r²SCAN predicts that Rh$_{4}$MgCa$_{2}$As$_{3}$ (space group P$\bar{4}$m2) has a density of states within about 0.4 eV of the Fermi level of 0.491 states/eV per atom.
SCAN+rVV10 predicts that a neutral Al-on-Co antisite (Al$_{Co}$) in Al$_{8}$Co$_{4}$Sc (space group I4/mmm) (26-site supercell) has a density of states within about 0.4 eV of the Fermi level of 0.493 states/eV per atom.
HSE06 gives a neutral Sr vacancy in Sr2FeAlO6 (space group P4/mmm) (40-atom cell) a density of states within about 0.4 eV of the Fermi level of 0.188 states/eV per atom, a spin polarisation near the Fermi level of -70.92 % and a largest spin moment on one atom of 3.091 μB.
GGA-PBEsol gives a neutral Pd monovacancy (V$_{Pd}$) in AgAuPd$_{2}$Sc$_{4}$ (space group R$\bar{3}$m) (32-site supercell) a density of states within about 0.4 eV of the Fermi level of 0.881 states/eV per atom.
GGA-PBEsol gives a substitutional Ge impurity at the Sn site (Ge$_{Sn}$) (12-fold site) in Sn$_{2}$Mn$_{3}$Se$_{2}$ (space group R$\bar{3}$m) (1 in every 8 substituted) a density of states within about 0.4 eV of the Fermi level of 0.560 states/eV per atom, a spin polarisation near the Fermi level of -18.70 %, a net spin moment of the cell of 21.46 μB and a largest spin moment on one atom of 1.887 μB.
r2SCAN+SOC predicts that PdAu6Cu (space group P4/mmm) has a density of states within about 0.4 eV of the Fermi level of 0.311 states/eV per atom.
SOGGA gives a neutral Au monovacancy (V$_{Au}$) (next to 10 Au) in ZnAu$_{11}$Ba (space group P$\bar{1}$) (26-site supercell) a density of states within about 0.4 eV of the Fermi level of 0.290 states/eV per atom.
GGA-PBEsol predicts that a substitutional Ag impurity at the In site (Ag$_{In}$) in InCa$_{5}$ (space group P4/mmm) (1 in every 4 substituted) has a density of states within about 0.4 eV of the Fermi level of 1.017 states/eV per atom.
TM gives Mg5AgZn2 (space group Fmmm) a density of states within about 0.4 eV of the Fermi level of 0.328 states/eV per atom.
r2SCAN+D3(BJ) predicts that BaOsO3 (space group Pm-3m) has a density of states within about 0.4 eV of the Fermi level of 0.347 states/eV per atom, a spin polarisation near the Fermi level of -25.26 % and a largest spin moment on one atom of 0.993 μB.
r²SCAN gives a neutral Ir vacancy (site 2 of 3) in La2Ir4CuSi3 (space group P-4m2) (30-atom cell) a density of states within about 0.4 eV of the Fermi level of 0.492 states/eV per atom.
r2SCAN+SOC gives a neutral Ru-on-Y antisite (Ru$_{Y}$) (next to 6 Rh and 2 Ru) in Rh$_{5}$RuY$_{6}$ (space group Cmmm) (36-site supercell) a density of states within about 0.4 eV of the Fermi level of 0.551 states/eV per atom.